Simulation summary

Crystal  Symmetry  Case  Theory  Remark  Result
Pd8SbTe2  C2/m  (100) surface, 14.2 Å film  DFT-r2SCAN  -  calculated Eg 0.00 eV
(10-10) SnGe surface  P63mc  hydrogen-terminated film, 15.0 Å thick  HSE12s  -  calculated Eg 0.83 eV
Y3ZrAs4  Cmmm  Zn_{As} defect (next to 4 Y and 2 Zr), 1/16 substitution  DFT-HSE06  -  substitution energy E_sub 3.25 eV
(110) Ta8Ir surface  I4/mmm  slab thickness = 13.7 Å  HSE12s  -  density of states N(E) averaged over approximately EF ± 0.2 eV 0.765 states/eV per atom
(101) LaNi4Zn2 surface  I4/mmm  slab thickness = 11.7 Å  vdW-DF2  -  density of states N(E) averaged over approximately EF ± 0.2 eV 0.626 states/eV per atom
(100) ZrHgS2 surface  C2/c  slab thickness = 6.2 Å  HISS  -  calculated Eg 1.64 eV
Na2SrCoO4  I-4  (100) surface, 5.7 Å film  DFT-HSE06  -  magnetic moment per atom 0.38 μ_B/atom
FeZn2Al6  P31m  Cd_{Zn} defect, 1/12 substitution  r2SCAN+SOC  doubtful: it includes the strain energy of another functional's geometry  substitution energy E_sub 0.73 eV
MgZnPt3Si  R3m  -  rev-vdW-DF2  -  density of states N(E) averaged over approximately EF ± 0.4 eV 0.253 states/eV per atom
(010) La5P4As surface  Immm  slab thickness = 12.0 Å  HISS+SOC  doubtful: this k-mesh is coarse for a metal  ionisation energy 4.00 eV
Fe3Co2Ga3  R3m  neutral Co_{Fe} defect (next to 6 Co, 1 Fe and 7 Ga), cell size N_atoms = 48  vdW-DF2  -  density of states N(E) averaged over approximately EF ± 0.4 eV 0.775 states/eV per atom; total magnetic moment per cell 0.051 Bohr magnetons; highest spin magnetic moment among all atomic sites 2.528 Bohr magnetons
BaGaP2O8  P-3  C_{P} defect, 1/6 substitution  DFT-HSE06  -  density of states N(E) averaged over approximately EF ± 0.4 eV 0.363 states/eV per atom
Hf2Zr2S3Se5  Pm  Ti substituting for Zr (next to 1 S and 5 Se), 1 in 4  HSE06+D3(BJ)  -  calculated largest eigenvalue gap in the neighborhood of the Fermi level 0.912 eV; calculated highest occupied to lowest unoccupied eigenvalue gap 0.912 eV
SrFe2PAs  I4mm  -  DFT-r2SCAN  -  density of states N(E) averaged over approximately EF ± 0.4 eV 0.617 states/eV per atom
In2SSeTe  Cm  sheet, 3 layers  TASK  doubtful  work function φ 5.01 eV
CaAl2O4  P21/m  (010) surface, 9.4 Å film  DFT-PBEsol  -  ionisation energy 5.46 eV
Cs2KCuF6  Fm-3m  S substituting for F, 1 in 24  DFT-HSE06  -  calculated highest occupied to lowest unoccupied eigenvalue gap 1.540 eV; total magnetic moment per cell 9 Bohr magnetons; highest spin magnetic moment among all atomic sites 1.211 Bohr magnetons
(10-10) Sc3Pt2Ga3 surface  P-62m  slab thickness = 6.1 Å  mTASK  doubtful  density of states N(E) averaged over approximately EF ± 0.2 eV 0.545 states/eV per atom
Cs2Cd2SPo2  C2/m  neutral Cd interstitial, 28-atom cell  DFT-r2SCAN  -  maximum host-atom displacement 0.518 Å
In4N2AsSb  Pmm2  -  DFT-r2SCAN  -  unit-cell edge length a 3.857 Å; length of lattice vector b 8.066 Å; lattice parameter c 5.799 Å
In4GaBAs6  P1  Al_{B} defect, 1/4 substitution  DFT-PBEsol  -  substitution energy E_sub -2.61 eV
(010) Mg2CdZnSe4 surface  Cm  slab thickness = 8.3 Å  r2SCAN+D3(BJ)  -  ionisation energy 6.32 eV
(100) IrSi surface  P21/c  slab thickness = 16.8 Å  HISS  doubtful: it includes the strain energy of another functional's geometry  γ_surf 2.05 J m⁻²
Pb2HgS3  C2/m  -  HISS+SOC  doubtful  hole conductivity effective mass (directional harmonic mean) 0.390 m_0
Cr8Co  I4/mmm  -  DFT-r2SCAN  -  cell volume per atom 11.4 Å³ per atom
Y6ScGaN8  R-3m  neutral V_{Y} defect (site 2 of 3), cell size N_atoms = 48  DFT-r2SCAN  doubtful: the moment doesn't fit the electron count, so bands are partly filled on this k-mesh  total magnetic moment per cell 2.28 Bohr magnetons; highest spin magnetic moment among all atomic sites 0.313 Bohr magnetons
La3AuGa3Ge2  P-62m  (10-10) surface, 6.3 Å film  PET-MAD-S 1.6 (machine-learned potential)  -  γ_surf 0.90 J m⁻²
kyanite (Al2SiO5)  P-1  Cd_{Al} defect (site 2 of 4), 1/8 substitution  DFT-PBEsol  -  total magnetic moment per cell 0.999 Bohr magnetons; highest spin magnetic moment among all atomic sites 0.272 Bohr magnetons
Tb3Y2Ru2O12  C2/m  -  DFT-PBEsol  -  magnetic moment per atom 1.03 μ_B/atom
Lu2ZrO5  Cmcm  -  DFT-r2SCAN  -  calculated Eg 4.54 eV
TiRu6Al5  C2/m  In substituting for Al (site 1 of 3), 1 in 15  PET-OMAD-S (machine-learned potential)  -  substitution energy E_sub 1.85 eV
K3Ta2FeO9  P-3m1  neutral K vacancy (site 2 of 2), 30-atom cell  r2SCAN+rVV10  -  calculated largest eigenvalue gap in the neighborhood of the Fermi level 0.252 eV; calculated highest occupied to lowest unoccupied eigenvalue gap 0.000 eV